* Li4Cu2GaGe [P-4m2]: DFT (r2SCAN) interband ε2 (0.5 eV) 122, interband ε2 (0.75 eV) 42, interband ε2 (1 eV) 19, interband ε2 (1.25 eV) 9.5, interband ε2 (1.5 eV) 5.3, interband ε2 (2 eV) 1.9
* ScTi3Ir4 [P4/mmm]: DFT (r2SCAN) interband ε2 (0.5 eV) 21, interband ε2 (0.75 eV) 18, interband ε2 (1 eV) 21, interband ε2 (1.25 eV) 20, interband ε2 (1.5 eV) 21, interband ε2 (2 eV) 29
* Hf4MnIr3 [I4/mmm]: DFT (r2SCAN) interband ε2 (0.5 eV) 72, interband ε2 (0.75 eV) 49, interband ε2 (1 eV) 29, interband ε2 (1.25 eV) 21, interband ε2 (1.5 eV) 16, interband ε2 (2 eV) 22
* Sr2Pd3AlSn4 [P-4m2]: DFT (r2SCAN) interband ε2 (0.5 eV) 72, interband ε2 (0.75 eV) 43, interband ε2 (1 eV) 27, interband ε2 (1.25 eV) 17, interband ε2 (1.5 eV) 14, interband ε2 (2 eV) 11
* MgAu3Al [Pmmm]: DFT (r2SCAN) interband ε2 (0.5 eV) 69, interband ε2 (0.75 eV) 56, interband ε2 (1 eV) 47, interband ε2 (1.25 eV) 31, interband ε2 (1.5 eV) 20, interband ε2 (2 eV) 14
* Ca3Zn [Pnma]: DFT (r2SCAN) interband ε2 (0.5 eV) 96, interband ε2 (0.75 eV) 46, interband ε2 (1 eV) 25, interband ε2 (1.25 eV) 13, interband ε2 (1.5 eV) 9.3, interband ε2 (2 eV) 5.1
* Ag8GaAl4 [Amm2]: DFT (r2SCAN) interband ε2 (3 eV) 11, interband ε2 (5 eV) 3.5
* YScGa6 [P-6m2]: DFT (r2SCAN) interband ε2 (0.5 eV) 66, interband ε2 (0.75 eV) 35, interband ε2 (1 eV) 40, interband ε2 (1.25 eV) 50, interband ε2 (1.5 eV) 47, interband ε2 (2 eV) 41
* Y6Sn2AsTe3 [C2/m]: r2SCAN+rVV10 interband ε2 (3 eV) 8.6, interband ε2 (5 eV) 9.0
* SrRhCu2 [R-3m]: DFT (r2SCAN) interband ε2 (3 eV) 9.1, interband ε2 (5 eV) 4.2
* SrCdSi [P63/mmc]: DFT (r2SCAN) interband ε2 (0.5 eV) 0.19, interband ε2 (0.75 eV) 0.02, interband ε2 (1 eV) 0.09, interband ε2 (1.25 eV) 16, interband ε2 (1.5 eV) 26, interband ε2 (2 eV) 29
* CuAu2GeSe4 [I-4]: DFT (r2SCAN) interband ε2 (3 eV) 8.3, interband ε2 (5 eV) 7.6